Relaxed structures from a DFT study of interstitial Ag at the 30° Shockley partial in Ge (Fd-3m)

They can include metastable forms and reference structures, such as a clean host or a free molecule. Learned potentials proposed many of the starting structures, and made any amorphous part.

The defect in the dipole's cell (AgGe576, net moment 0.7 μB), relaxed in r2SCAN:
577
Lattice="21.4749 -19.7064 0.976 20.3655 19.7064 -0.8394 0 0 16.0607" pbc="T T T"
Ge 12.515 9.418 -0.334
Ge 28.771 10.251 -0.281
Ge 17.225 6.141 -0.159
Ge 26.491 6.962 -0.187
Ge 26.471 9.411 -0.197
Ge 14.854 10.231 -0.212
Ge 14.883 12.701 -0.191
Ge 17.279 3.683 -0.089
Ge 24.241 3.684 -0.076
Ge 24.186 6.138 -0.133
Ge 19.546 6.956 -0.13
Ge 19.527 9.414 -0.146
Ge 21.846 10.231 -0.143
Ge 21.855 12.689 -0.114
Ge 17.223 13.512 -0.123
Ge 24.169 13.511 -0.142
Ge 24.208 15.968 -0.076
Ge 21.94 2.857 -0.048
Ge 17.287 15.973 -0.043
Ge 19.626 16.804 -0.021
Ge 19.744 -0.42 0.091
Ge 15.199 0.402 0.077
Ge 22.043 0.401 0.068
Ge 12.935 -0.433 0.158
Ge 12.97 -2.903 0.289
Ge 26.883 -2.874 0.271
Ge 29.326 -6.957 0.427
Ge 10.748 -6.304 0.459
Ge 31.661 -6.104 0.534
Ge 10.741 -3.898 0.46
Ge 31.666 -3.608 0.474
Ge 8.411 -7.024 0.584
Ge 6.143 -2.897 0.702
Ge 34.041 -2.863 0.875
Ge 6.204 -0.413 0.876
Ge 3.948 0.425 0.973
Ge 41.303 -0.431 1.107
Ge 39.023 0.415 1.164
Ge 4.233 2.883 1.197
Ge 34.25 -0.414 1.306
Ge 6.601 3.683 1.277
Ge 6.648 6.15 1.367
Ge 34.563 3.769 1.485
Ge 34.582 6.209 1.533
Ge 8.997 6.935 1.581
Ge 11.346 10.262 1.646
Ge 32.256 3.002 1.728
Ge 29.954 7.011 1.674
Ge 29.943 9.45 1.695
Ge 9.601 -0.655 1.795
Ge 11.436 2.806 1.756
Ge 13.755 3.667 1.838
Ge 13.712 6.132 1.751
Ge 27.664 6.154 1.808
Ge 16.041 6.955 1.832
Ge 16.03 9.419 1.81
Ge 25.313 10.226 1.82
Ge 25.315 12.675 1.845
Ge 18.458 2.859 1.943
Ge 25.413 2.863 1.932
Ge 20.769 3.678 1.948
Ge 27.705 3.7 1.867
Ge 20.712 6.134 1.887
Ge 23.024 6.953 1.876
Ge 23.002 9.407 1.861
Ge 18.359 10.233 1.859
Ge 18.378 12.694 1.888
Ge 20.704 13.514 1.904
Ge 25.543 0.408 2.034
Ge 20.757 15.972 1.978
Ge 23.079 16.804 1.957
Ge 16.286 -0.423 2.138
Ge 23.245 -0.423 2.069
Ge 30.064 -0.405 2.05
Ge 11.75 0.38 2.139
Ge 18.585 0.405 2.096
Ge 18.769 -16.819 2.185
Ge 21.091 -15.988 2.165
Ge 21.139 -13.53 2.243
Ge 21.065 -3.694 2.21
Ge 16.421 -2.879 2.227
Ge 23.377 -2.877 2.216
Ge 16.526 -12.689 2.301
Ge 23.466 -12.712 2.26
Ge 23.48 -10.251 2.293
Ge 16.525 -10.239 2.329
Ge 18.837 -9.422 2.289
Ge 25.809 -9.438 2.343
Ge 18.812 -6.968 2.278
Ge 25.796 -6.975 2.323
Ge 14.173 -6.167 2.346
Ge 21.125 -6.151 2.267
Ge 14.129 -3.714 2.293
Ge 28.079 -3.688 2.323
Ge 28.125 -6.154 2.407
Ge 9.583 -3.012 2.434
Ge 30.4 -2.831 2.407
Ge 32.22 0.638 2.409
Ge 30.492 -10.285 2.512
Ge 11.896 -9.461 2.454
Ge 11.882 -7.022 2.479
Ge 32.843 -6.958 2.577
Ge 7.256 -6.219 2.611
Ge 7.278 -3.78 2.655
Ge 35.192 -6.174 2.783
Ge 7.578 0.372 2.8
Ge 35.244 -3.708 2.87
Ge 37.608 -2.899 2.945
Ge 2.836 -0.43 2.975
Ge 0.554 0.413 3.032
Ge 37.881 -0.438 3.152
Ge 35.625 0.427 3.25
Ge 7.801 2.821 3.266
Ge 35.698 2.904 3.443
Ge 10.176 6.075 3.625
Ge 33.428 7.012 3.563
Ge 10.172 3.579 3.689
Ge 31.087 3.885 3.704
Ge 31.091 6.293 3.694
Ge 12.511 6.933 3.731
Ge 12.516 9.418 3.683
Ge 28.787 10.238 3.733
Ge 26.502 6.968 3.824
Ge 26.477 9.418 3.816
Ge 14.853 10.236 3.805
Ge 14.876 12.707 3.831
Ge 14.95 2.851 3.89
Ge 28.86 2.887 3.875
Ge 17.272 3.676 3.929
Ge 24.249 3.682 3.938
Ge 17.218 6.136 3.858
Ge 24.197 6.138 3.88
Ge 19.54 6.953 3.886
Ge 19.526 9.412 3.868
Ge 21.846 10.232 3.872
Ge 21.862 12.691 3.899
Ge 17.215 13.515 3.898
Ge 24.18 13.512 3.87
Ge 24.229 15.971 3.934
Ge 28.893 0.418 4.033
Ge 21.948 2.859 3.965
Ge 17.271 15.977 3.979
Ge 19.609 16.804 3.999
Ge 19.79 -0.418 4.093
Ge 26.63 -0.421 4.095
Ge 15.075 0.399 4.126
Ge 22.087 0.404 4.072
Ge 22.222 -16.821 4.164
Ge 17.64 -15.978 4.217
Ge 24.561 -15.991 4.189
Ge 17.593 -3.699 4.234
Ge 24.556 -3.701 4.247
Ge 19.895 -2.873 4.207
Ge 12.767 -0.459 4.237
Ge 17.672 -13.522 4.288
Ge 24.62 -13.53 4.271
Ge 19.988 -12.703 4.26
Ge 26.96 -12.72 4.34
Ge 19.993 -10.245 4.293
Ge 15.367 -9.424 4.347
Ge 22.313 -9.43 4.297
Ge 15.345 -6.974 4.341
Ge 22.291 -6.972 4.285
Ge 17.651 -6.152 4.287
Ge 24.613 -6.16 4.314
Ge 12.972 -2.906 4.311
Ge 26.87 -2.87 4.291
Ge 13.068 -10.264 4.429
Ge 26.985 -10.25 4.364
Ge 29.333 -6.954 4.441
Ge 29.325 -9.438 4.49
Ge 10.7 -6.174 4.484
Ge 31.671 -6.1 4.543
Ge 10.684 -3.712 4.492
Ge 31.683 -3.605 4.481
Ge 8.407 -7.022 4.6
Ge 6.187 -2.928 4.707
Ge 6.404 -0.462 4.822
Ge 34.075 -2.867 4.874
Ge 4.103 0.404 4.937
Ge 32.305 0.631 5.007
Ge 34.455 -0.432 5.231
Ge 41.227 -0.43 5.159
Ge 38.939 0.415 5.226
Ge 4.256 2.873 5.2
Ge 6.617 3.675 5.272
Ge 6.658 6.145 5.371
Ge 34.586 3.785 5.476
Ge 34.593 6.22 5.546
Ge 32.293 2.997 5.61
Ge 9.003 6.935 5.591
Ge 29.948 7.022 5.738
Ge 29.941 9.457 5.737
Ge 11.346 10.266 5.661
Ge 11.404 2.789 5.786
Ge 13.701 6.12 5.771
Ge 27.657 6.16 5.83
Ge 16.033 6.947 5.848
Ge 16.029 9.412 5.823
Ge 25.312 10.223 5.836
Ge 13.737 3.648 5.858
Ge 27.695 3.707 5.876
Ge 20.715 6.135 5.899
Ge 23.027 6.952 5.886
Ge 23.002 9.406 5.875
Ge 18.359 10.229 5.872
Ge 18.382 12.69 5.898
Ge 25.309 12.671 5.866
Ge 20.708 13.513 5.914
Ge 30.251 -0.379 5.962
Ge 18.463 2.86 5.955
Ge 25.407 2.865 5.957
Ge 20.773 3.679 5.961
Ge 20.765 15.972 5.984
Ge 23.089 16.805 5.962
Ge 16.325 -0.424 6.104
Ge 23.217 -0.423 6.116
Ge 18.614 0.406 6.08
Ge 25.504 0.409 6.095
Ge 18.755 -16.82 6.209
Ge 21.08 -15.988 6.187
Ge 21.063 -3.695 6.228
Ge 16.427 -2.88 6.234
Ge 23.372 -2.877 6.234
Ge 21.133 -13.528 6.261
Ge 16.534 -12.682 6.311
Ge 23.46 -12.707 6.278
Ge 16.528 -10.234 6.344
Ge 23.48 -10.245 6.308
Ge 18.839 -9.42 6.306
Ge 18.811 -6.966 6.298
Ge 25.804 -6.966 6.337
Ge 21.123 -6.151 6.286
Ge 14.135 -3.716 6.315
Ge 28.098 -3.671 6.331
Ge 11.577 0.355 6.262
Ge 11.896 -9.464 6.441
Ge 25.811 -9.432 6.36
Ge 11.887 -7.028 6.442
Ge 14.179 -6.17 6.354
Ge 28.136 -6.141 6.417
Ge 30.43 -2.814 6.411
Ge 30.494 -10.286 6.526
Ge 32.838 -6.954 6.595
Ge 7.248 -6.225 6.633
Ge 9.55 -3.002 6.583
Ge 7.256 -3.789 6.703
Ge 35.184 -6.164 6.808
Ge 35.23 -3.694 6.902
Ge 2.901 -0.427 6.928
Ge 7.394 0.41 6.924
Ge 37.591 -2.892 6.973
Ge 0.615 0.414 6.997
Ge 37.759 -0.423 7.223
Ge 9.531 -0.65 7.258
Ge 35.463 0.449 7.326
Ge 7.766 2.843 7.3
Ge 35.662 2.915 7.464
Ge 10.167 6.08 7.645
Ge 33.431 7.017 7.577
Ge 10.154 3.587 7.711
Ge 31.144 3.717 7.691
Ge 31.136 6.176 7.697
Ge 12.505 6.934 7.747
Ge 12.515 9.418 7.696
Ge 26.49 6.964 7.843
Ge 26.471 9.413 7.833
Ge 14.855 10.231 7.818
Ge 28.77 10.254 7.75
Ge 14.883 12.701 7.839
Ge 14.965 2.85 7.901
Ge 28.863 2.895 7.879
Ge 17.279 3.683 7.941
Ge 17.225 6.141 7.871
Ge 24.186 6.138 7.898
Ge 19.546 6.956 7.9
Ge 19.527 9.414 7.884
Ge 21.846 10.232 7.887
Ge 21.855 12.69 7.916
Ge 17.223 13.512 7.906
Ge 24.17 13.511 7.887
Ge 29.051 0.449 7.974
Ge 21.94 2.857 7.983
Ge 24.241 3.684 7.956
Ge 17.287 15.974 7.984
Ge 24.208 15.968 7.954
Ge 19.626 16.805 8.008
Ge 19.745 -0.42 8.123
Ge 26.751 -0.417 8.073
Ge 15.199 0.402 8.107
Ge 22.044 0.402 8.104
Ge 22.236 -16.821 8.171
Ge 17.619 -15.982 8.238
Ge 24.574 -15.993 8.192
Ge 19.888 -2.874 8.224
Ge 12.935 -0.433 8.189
Ge 17.663 -13.524 8.306
Ge 24.626 -13.532 8.278
Ge 19.982 -12.705 8.278
Ge 26.966 -12.727 8.349
Ge 19.995 -10.246 8.308
Ge 22.315 -9.428 8.313
Ge 22.298 -6.969 8.299
Ge 17.64 -6.151 8.305
Ge 24.62 -6.153 8.328
Ge 17.586 -3.695 8.251
Ge 24.564 -3.693 8.26
Ge 12.971 -2.903 8.319
Ge 26.886 -2.869 8.3
Ge 26.987 -10.255 8.377
Ge 13.051 -10.244 8.446
Ge 15.362 -9.429 8.363
Ge 15.334 -6.978 8.36
Ge 29.324 -9.439 8.504
Ge 29.328 -6.954 8.457
Ge 10.748 -6.304 8.49
Ge 10.742 -3.898 8.49
Ge 31.67 -3.601 8.501
Ge 8.411 -7.022 8.614
Ge 31.664 -6.097 8.563
Ge 6.144 -2.898 8.732
Ge 34.043 -2.846 8.907
Ge 6.204 -0.413 8.905
Ge 3.948 0.424 9.001
Ge 41.305 -0.429 9.132
Ge 39.023 0.416 9.186
Ge 4.233 2.883 9.226
Ge 34.28 -0.396 9.338
Ge 6.601 3.683 9.307
Ge 6.648 6.15 9.397
Ge 34.568 3.772 9.515
Ge 34.587 6.21 9.563
Ge 8.997 6.936 9.611
Ge 32.262 3.01 9.739
Ge 29.954 7.017 9.702
Ge 29.943 9.455 9.726
Ge 11.347 10.263 9.675
Ge 9.6 -0.656 9.825
Ge 11.436 2.806 9.786
Ge 13.712 6.132 9.781
Ge 27.664 6.159 9.838
Ge 16.031 9.419 9.84
Ge 13.755 3.667 9.868
Ge 27.704 3.706 9.893
Ge 20.712 6.135 9.917
Ge 16.041 6.955 9.863
Ge 23.024 6.954 9.906
Ge 23.002 9.408 9.892
Ge 18.36 10.233 9.888
Ge 25.313 10.227 9.851
Ge 18.378 12.694 9.917
Ge 25.314 12.676 9.875
Ge 20.704 13.514 9.934
Ge 18.458 2.859 9.974
Ge 25.414 2.863 9.963
Ge 20.769 3.679 9.978
Ge 20.758 15.973 10.007
Ge 23.08 16.803 9.987
Ge 23.253 -0.421 10.102
Ge 30.086 -0.403 10.063
Ge 18.584 0.405 10.127
Ge 25.555 0.408 10.065
Ge 18.77 -16.819 10.213
Ge 21.091 -15.988 10.194
Ge 21.067 -3.693 10.24
Ge 23.38 -2.876 10.247
Ge 16.286 -0.422 10.168
Ge 11.749 0.38 10.169
Ge 21.14 -13.529 10.272
Ge 16.528 -12.686 10.331
Ge 23.466 -12.711 10.29
Ge 23.481 -10.25 10.323
Ge 18.838 -9.421 10.319
Ge 18.813 -6.967 10.309
Ge 21.126 -6.149 10.298
Ge 14.129 -3.713 10.324
Ge 16.421 -2.878 10.257
Ge 32.245 0.638 10.294
Ge 16.526 -10.237 10.359
Ge 25.81 -9.437 10.373
Ge 25.798 -6.973 10.353
Ge 14.174 -6.166 10.377
Ge 28.127 -6.152 10.436
Ge 28.083 -3.686 10.35
Ge 30.404 -2.83 10.436
Ge 30.493 -10.285 10.541
Ge 11.896 -9.459 10.485
Ge 11.882 -7.021 10.51
Ge 9.583 -3.012 10.464
Ge 32.844 -6.957 10.605
Ge 7.255 -6.218 10.642
Ge 7.278 -3.78 10.685
Ge 35.194 -6.172 10.812
Ge 7.577 0.372 10.83
Ge 35.245 -3.705 10.896
Ge 37.613 -2.901 10.975
Ge 2.838 -0.431 11.003
Ge 0.556 0.415 11.06
Ge 37.907 -0.443 11.183
Ge 35.655 0.404 11.26
Ge 7.801 2.821 11.296
Ge 35.705 2.886 11.465
Ge 33.432 7.013 11.592
Ge 10.172 3.579 11.719
Ge 31.094 3.89 11.714
Ge 10.176 6.076 11.655
Ge 31.094 6.297 11.719
Ge 12.516 9.418 11.712
Ge 12.511 6.934 11.761
Ge 26.477 9.419 11.848
Ge 14.853 10.236 11.835
Ge 28.786 10.238 11.765
Ge 14.95 2.851 11.92
Ge 28.866 2.903 11.9
Ge 17.218 6.136 11.889
Ge 24.197 6.138 11.91
Ge 19.54 6.953 11.916
Ge 26.502 6.969 11.855
Ge 19.526 9.413 11.899
Ge 21.845 10.233 11.902
Ge 14.876 12.708 11.86
Ge 21.861 12.691 11.929
Ge 17.217 13.513 11.928
Ge 24.18 13.512 11.901
Ge 28.921 0.438 12.047
Ge 21.948 2.859 11.995
Ge 17.272 3.676 11.96
Ge 24.249 3.683 11.967
Ge 17.275 15.974 12.008
Ge 24.228 15.971 11.965
Ge 19.611 16.804 12.03
Ge 19.791 -0.418 12.123
Ge 26.653 -0.417 12.127
Ge 22.087 0.405 12.101
Ge 22.223 -16.821 12.193
Ge 17.641 -15.98 12.246
Ge 24.561 -15.991 12.219
Ge 19.896 -2.873 12.236
Ge 15.073 0.399 12.157
Ge 17.674 -13.523 12.317
Ge 24.62 -13.53 12.301
Ge 19.989 -12.703 12.29
Ge 19.995 -10.245 12.323
Ge 22.314 -9.429 12.327
Ge 22.293 -6.971 12.315
Ge 17.651 -6.151 12.317
Ge 24.615 -6.157 12.344
Ge 17.593 -3.698 12.264
Ge 24.56 -3.698 12.278
Ge 12.972 -2.906 12.342
Ge 26.877 -2.868 12.319
Ge 12.767 -0.459 12.267
Ge 26.96 -12.72 12.37
Ge 26.986 -10.25 12.394
Ge 15.369 -9.423 12.377
Ge 15.346 -6.973 12.372
Ge 13.07 -10.263 12.46
Ge 29.325 -9.438 12.52
Ge 29.334 -6.954 12.47
Ge 10.7 -6.174 12.514
Ge 10.684 -3.711 12.522
Ge 31.689 -3.608 12.505
Ge 8.407 -7.022 12.632
Ge 31.674 -6.102 12.572
Ge 6.187 -2.928 12.738
Ge 34.08 -2.867 12.902
Ge 6.402 -0.462 12.852
Ge 32.338 0.636 12.889
Ge 4.101 0.404 12.968
Ge 34.482 -0.433 13.241
Ge 41.237 -0.43 13.19
Ge 4.256 2.873 13.23
Ge 38.954 0.413 13.254
Ge 6.616 3.675 13.303
Ge 6.658 6.145 13.401
Ge 34.599 3.778 13.499
Ge 32.303 2.996 13.618
Ge 34.596 6.215 13.573
Ge 9.003 6.934 13.621
Ge 11.346 10.266 13.691
Ge 11.404 2.789 13.816
Ge 13.701 6.12 13.801
Ge 29.949 7.018 13.766
Ge 29.943 9.455 13.767
Ge 13.737 3.649 13.889
Ge 27.697 3.707 13.905
Ge 20.714 6.135 13.929
Ge 27.657 6.16 13.86
Ge 16.033 6.947 13.879
Ge 23.026 6.953 13.917
Ge 16.028 9.413 13.853
Ge 23.001 9.406 13.905
Ge 18.359 10.228 13.903
Ge 25.312 10.223 13.867
Ge 18.382 12.69 13.93
Ge 25.309 12.671 13.897
Ge 20.708 13.513 13.945
Ge 30.283 -0.39 13.993
Ge 18.463 2.86 13.986
Ge 25.407 2.865 13.986
Ge 20.772 3.679 13.991
Ge 20.765 15.972 14.015
Ge 23.09 16.806 13.993
Ge 16.324 -0.424 14.133
Ge 23.218 -0.424 14.142
Ge 18.613 0.406 14.108
Ge 25.506 0.41 14.119
Ge 18.757 -16.82 14.237
Ge 21.082 -15.987 14.217
Ge 21.134 -13.528 14.291
Ge 16.535 -12.683 14.34
Ge 23.461 -12.706 14.309
Ge 23.481 -10.245 14.339
Ge 18.839 -9.42 14.336
Ge 18.811 -6.966 14.328
Ge 21.123 -6.151 14.316
Ge 14.135 -3.716 14.345
Ge 21.063 -3.695 14.258
Ge 16.426 -2.88 14.264
Ge 23.373 -2.877 14.264
Ge 11.576 0.355 14.292
Ge 16.528 -10.234 14.374
Ge 25.812 -9.432 14.39
Ge 25.804 -6.966 14.367
Ge 14.179 -6.17 14.385
Ge 28.137 -6.143 14.447
Ge 28.098 -3.671 14.363
Ge 30.438 -2.828 14.44
Ge 11.897 -9.464 14.471
Ge 11.887 -7.027 14.472
Ge 30.494 -10.286 14.556
Ge 32.838 -6.954 14.626
Ge 9.55 -3.001 14.614
Ge 7.248 -6.225 14.664
Ge 7.255 -3.789 14.735
Ge 35.185 -6.166 14.838
Ge 35.234 -3.696 14.928
Ge 37.597 -2.896 15.003
Ge 2.901 -0.427 14.961
Ge 0.615 0.414 15.032
Ge 7.392 0.41 14.955
Ge 9.53 -0.649 15.289
Ge 37.783 -0.43 15.253
Ge 35.481 0.441 15.349
Ge 7.765 2.843 15.33
Ge 35.663 2.911 15.496
Ge 33.434 7.015 15.604
Ag 32.317 0.569 15.665
Ge 10.153 3.587 15.742
Ge 31.148 3.707 15.72
Ge 10.167 6.08 15.675
Ge 31.138 6.175 15.726
Ge 12.505 6.935 15.777
Ge 14.965 2.85 15.932
Ge 28.86 2.891 15.908
Ge 29.04 0.441 16.01
Ge 26.734 -0.424 16.102
Ge 22.236 -16.821 16.202
Ge 24.573 -15.993 16.224
Ge 17.621 -15.985 16.268
Ge 17.663 -13.525 16.336
Ge 24.626 -13.532 16.309
Ge 19.982 -12.707 16.309
Ge 19.994 -10.248 16.339
Ge 22.314 -9.43 16.344
Ge 22.296 -6.971 16.329
Ge 17.64 -6.151 16.335
Ge 17.585 -3.696 16.281
Ge 24.561 -3.697 16.29
Ge 19.888 -2.874 16.253
Ge 26.966 -12.728 16.379
Ge 26.986 -10.256 16.408
Ge 15.362 -9.429 16.393
Ge 15.334 -6.979 16.39
Ge 24.619 -6.156 16.359
Ge 13.051 -10.244 16.475
Ge 29.323 -9.441 16.534
